First-principles data

| crystal | space group | system | method | V/N [Å3/atom] |
|---|---|---|---|---|
| InAl3Sb4 | I-42m | -2% biaxial strain in the (100) plane | PET-OMAD-S (machine-learned potential) | 30 |
| zinc titanium tin oxide Zn₂TiSnO₆ | R3, No. 146 | - | r²SCAN+rVV10 | 11 |
| tantalum vanadium silicide TaVSi | Imma, No. 74 | - | LAK | 15 |
| ordered HgSe₀.₄Te₀.₆ | I4̄m2, No. 119 | - | PET-OMAD-S (machine-learned potential) | 32 |
| CaIr₂SiGe | I4mm, No. 107 | -1% biaxial strain parallel to (100) | DFT-LDA | 17 |
| Cu2In2Te3S | C2 | - | r2SCAN meta-GGA | 28 |
| strontium yttrium silver selenide Sr₂YAgSe₄ | P2/m, No. 10 | P = 4 GPa | DFT (PBEsol) | 25 |
| In₃GaAsPSb₂ | Cm, No. 8 | -1.5% biaxial strain parallel to (001) | HISS | 28 |
| CsAuF6 | R-3m | -0.5% biaxial strain in the (0001) plane | PBE0-1/3+SOC | 19 |
| potassium silver zinc sulfide KAgZnS₂ | P2/c, No. 13 | - | SevenNet-l3i5 (machine-learned potential) | 25 |
| rubidium potassium gold arsenide RbKAuAs | P2₁/m, No. 11 | - | MACE-MPA-0 (machine-learned potential) | 32 |
| SbO₂At | Cmcm, No. 63 | -2% biaxial strain parallel to (001) | HSE06+D3(BJ) | 19 |